compound  space group  method  result  measured
K2Ni4Te3Se  Amm2  r²SCAN  density ρ 5.590 g/cm^3; mean NN distance 2.622 Å; lattice parameter along the a axis 5.794 Å; unit-cell edge length b 5.938 Å; cell parameter along the c axis 13.38 Å; average bond length from Te to its 4 closest atoms 2.515 Å  -
La4B2O2N3  Cm  GGA-PBEsol  density ρ 6.841 g/cm^3; mean NN distance 1.929 Å; lattice parameter along the a axis 12.37 Å; unit-cell edge length b 3.655 Å; cell parameter along the c axis 9.049 Å; angle β between the conventional lattice vectors a and c 129.4 °  -
Mg2NiS4  Cmmm  r²SCAN  density ρ 3.026 g/cm^3; mean NN distance 2.379 Å; lattice parameter along the a axis 7.310 Å; unit-cell edge length b 10.06 Å; cell parameter along the c axis 3.514 Å; average bond length from S to its 4 closest atoms 2.456 Å  -
Nb3MoAl4  I4mm  r²SCAN  density ρ 5.980 g/cm^3; mean NN distance 2.743 Å; lattice parameter along the a axis 4.785 Å; cell parameter along the c axis 11.70 Å; average bond length from Mo to its 14 closest atoms 2.973 Å; average bond length from Nb to its 14 closest atoms 2.982 Å  -
La3PS2  C2/m  r²SCAN  density ρ 5.390 g/cm^3; mean NN distance 2.954 Å; lattice parameter along the a axis 7.281 Å; unit-cell edge length b 12.62 Å; cell parameter along the c axis 7.284 Å; angle β between the conventional lattice vectors a and c 109.5 °  -
ordered PdSe0.5Te1.5  P21  rVV10  density ρ 7.556 g/cm^3; mean NN distance 2.747 Å; lattice parameter along the a axis 6.660 Å; unit-cell edge length b 6.675 Å; cell parameter along the c axis 6.670 Å; angle β between the conventional lattice vectors a and c 90.55 °  -
TaNbCSe2  Cm  r²SCAN+D3(BJ)  density ρ 8.519 g/cm^3; mean NN distance 2.377 Å; lattice parameter along the a axis 5.755 Å; unit-cell edge length b 9.963 Å; cell parameter along the c axis 9.255 Å; angle β between the conventional lattice vectors a and c 102.0 °  -
Mg4La6BC  C2/m  GGA-PBEsol  density ρ 4.793 g/cm^3; mean NN distance 2.763 Å; lattice parameter along the a axis 10.76 Å; unit-cell edge length b 7.239 Å; cell parameter along the c axis 8.903 Å; angle β between the conventional lattice vectors a and c 107.6 °  -
MoCrAs3P  Cm  r²SCAN  density ρ 7.257 g/cm^3; mean NN distance 2.444 Å; lattice parameter along the a axis 8.810 Å; unit-cell edge length b 3.231 Å; cell parameter along the c axis 7.506 Å; angle β between the conventional lattice vectors a and c 120.1 °  -
AgNi2Cu2  Fmm2  r²SCAN  density ρ 9.546 g/cm^3; mean NN distance 2.486 Å; average bond length from Ag to its 12 closest atoms 2.701 Å  -
K2HfF6  P-62m  r²SCAN  density ρ 5.051 g/cm^3; mean NN distance 2.228 Å; lattice parameter along the a axis 6.407 Å; cell parameter along the c axis 3.428 Å; average F nearest-neighbor distance 2.135 Å  K2HfF6 (C2/c): density = 4.76 g/cm³
YLu2AlLa12O4  Pmm2  r²SCAN  density ρ 6.705 g/cm^3; mean NN distance 2.770 Å; lattice parameter along the a axis 5.122 Å; unit-cell edge length b 7.283 Å; cell parameter along the c axis 14.58 Å; average bond length from Y to its 12 closest atoms 3.662 Å  -
NbMo2Al12  Cm  r²SCAN  density ρ 4.198 g/cm^3; mean NN distance 2.638 Å; lattice parameter along the a axis 5.256 Å; unit-cell edge length b 17.83 Å; cell parameter along the c axis 5.207 Å; angle β between the conventional lattice vectors a and c 99.39 °  -
Mg5CdHg2Se8  Cm  HSE  density ρ 4.790 g/cm^3; mean NN distance 2.596 Å; lattice parameter along the a axis 27.87 Å; unit-cell edge length b 4.277 Å; cell parameter along the c axis 7.398 Å; angle β between the conventional lattice vectors a and c 95.03 °  -
Mg3Pb3Cu4In4  C2/m  GGA-PBEsol  density ρ 8.098 g/cm^3; mean NN distance 2.855 Å; lattice parameter along the a axis 6.276 Å; unit-cell edge length b 6.097 Å; cell parameter along the c axis 15.27 Å; angle β between the conventional lattice vectors a and c 98.63 °  -
Fe6Co2Pt  Immm  GGA-PBEsol  density ρ 10.23 g/cm^3; mean NN distance 2.412 Å; lattice parameter along the a axis 2.844 Å; unit-cell edge length b 8.542 Å; cell parameter along the c axis 8.661 Å; average bond length from Co to its 12 closest atoms 2.588 Å  -